tantalum arsenide [I41md], isolated [100] nanowire with a diameter of 1.86 nm, made, 54 atoms per repeat, as Ta27As27, 300 K, current along the wire
functional: RPBE on rescaled r²SCAN geometries
remark: not checked against measurements; partly reconstructed from the ideal cut
ballistic conductance at E − E_F = -0.2 eV: 8.22 G₀
ballistic conductance at E − E_F = -0.1 eV: 7.12 G₀
ballistic conductance at E − E_F = +0.1 eV: 6.94 G₀
ballistic conductance at E − E_F = +0.2 eV: 8.93 G₀

CH3O on RuAl(110) with mixed Al/Ru termination, 1.01 nm² cell
functional: rev-vdW-DF2
remark: not checked against measurements; the surface itself rearranges
ΔE_f per adsorbate at θ = 9.9 nm⁻² (ref. CH4(g), H2O(g), H2(g)): 0.53 eV
ΔE_f per adsorbate at θ = 10.9 nm⁻² (ref. CH4(g), H2O(g), H2(g)): 0.65 eV
ΔE_f per adsorbate at θ = 11.8 nm⁻² (ref. CH4(g), H2O(g), H2(g)): 0.78 eV

clean monoclinic HfO2(-111) slab, surface O atom (bonded to 3 Hf, and to Zr of the adsorbate; 0.9 Å below the adsorbate-free surface's top heavy atom) beside the adsorbed product of the step ZrCl4 → ZrCl3* + Cl*, coverage 0.76 per nm²
functional: r²SCAN+rVV10
remark: the product may have lower forms
distance from O to its nearest bonded Hf neighbour: 2.17 Å
longest O–Hf bond: 2.24 Å
interatomic distance of the O-Zr bond (substrate to adsorbate): 2.22 Å

amorphous Ta2O5 with 4.7 OH per nm², C atom (in C6H18N3Ta; bonded to 3 H and N; one of 6 alike) of the adsorbed product of the step O-H* + O-Ta(NMe2)4* → (O)2Ta(NMe2)3* + HNMe2 (earlier: Ta(NMe2)5 binds at O-H and loses NMe2 as HNMe2), coverage 0.79 per nm²
functional: PBEsol ΔSCF on r²SCAN+rVV10 geometries
remark: not checked against measurements; one small patch, and a learned potential made the glass; the surface is metastable, as it has a lower form; the product may have lower forms
ΔBE(C 1s) referenced to C with 3 H neighbors and one N neighbor in gaseous Ta(NMe2)5: -0.12 eV

amorphous In-Ga-Zn oxide (In:Ga:Zn = 1:1:2), O atom (bonded to 2 In and 2 Zn; 3.30 Å from the defect) at interstitial H (charge +1; as a hydroxyl; nearest metals Ga at 2.5 Å, In at 2.7 Å, Zn at 2.7 Å, Zn at 2.7 Å and Zn at 2.9 Å)
functional: DFT-r2SCAN
remark: such values missed their lab check; a learned potential made the glass
¹⁷O quadrupolar coupling constant C_Q: -2.44 MHz
EFG asymmetry parameter η: 0.70

titanium disilicide [Fddd], random distribution of Ag on the Ti sublattice, 2.9 per 100 lattice sites, or 9% of the Ti sites, atoms at rest, averaged over directions
functional: r²SCAN + Kubo-Greenwood on PBEsol geometries
residual resistivity ρ_0: 118 μΩ cm
concentration-normalised residual resistivity of the defects: 41 μΩ cm per % of sites

α-alumina [R-3c], rhenium replacing aluminum (ReAl), charge +1, spin 3/2, about C3 symmetry, nucleus: Al with 6 O at 1.85 to 1.98 Å, 3.53 Å from the atom with the most spin, mean of 3 alike
functional: DD-PBE0 on HSE06 geometries
remark: the isotropic part lacks core polarization
²⁷Al isotropic hyperfine coupling constant: 3.23 MHz
axial part b of the aluminum-27 hyperfine interaction (A∥ = A_iso + 2b): 0.63 MHz

tetragonal lead titanate [P4mm], barium replacing titanium (BaTi)
functional: DD-RSH-CAM
nearest-neighbour distance d_NN of Ba (neighbour: O), charge 0: 2.47 Å
distance of the Ba atom from the lattice site, charge 0: 0.72 Å
nearest-neighbour distance d_NN of Ba (neighbour: O), charge -2: 2.34 Å
distance of the Ba atom from the lattice site, charge -2: 0.33 Å

bixbyite yttrium oxide, iron replacing yttrium (FeY), on the 8a site with 6 O neighbours at a mean 2.28 Å
functional: r²SCAN with HSE06 band edges
remark: such peaks were too low in GaN; this method missed its lab check on levels
E_em (radiative h⁺ capture, initial charge -1): 2.45 eV

the reaction Ni(iPr-amd)2* → Ni(iPr-amd)* + iPr-amd* on Al/Ni-terminated NiAl(110) precovered with 2.4 CH3 per nm², 1.64 nm² cell, iPr-amd: N,N'-diisopropylacetamidinate
functional: rev-vdW-DF2
remark: this method missed its lab check on clean surfaces' barriers; only an estimate, as no saddle converged
barrier height from the adsorbed reactant to the transition state: 0.64 eV

manganese at the Σ3 (111)[1-10] symmetric tilt grain boundary in fcc iridium, one solute atom per 0.77 nm²
functional: RPBE
remark: only its sign in r2SCAN was checked against measurements
free-surface minus interface segregation energy per solute atom (Rice-Wang, negative = embrittling), with the solute at its as-cleaved surface site: 0.11 eV

amorphous In-Ga mixed oxide with a molar In-to-Ga ratio of 3:1, Ga atom (bonded to 5 O; 3.44 Å from the defect) at interstitial H (charge -1; as a hydroxyl; nearest metals Ga at 2.3 Å, Ga at 2.4 Å, In at 2.8 Å, In at 3.0 Å and In at 3.1 Å)
functional: LAK on r²SCAN geometries
remark: such values missed their lab check; a learned potential made the glass; it may ionize in a larger cell; metals trap two of the electrons, and in HSE06 such forms are almost never as stable as charge +1
⁷¹Ga quadrupole coupling constant (C_Q): 11.3 MHz